Calculated properties

Compound  Symmetry  Case  Theory  Remark  Theoretical E_gap [eV]
CsLiMnTe2  I-4m2  -1.6% biaxial strain in the (001) plane  GW (G0W0 from r2SCAN)  not the ground state  2.92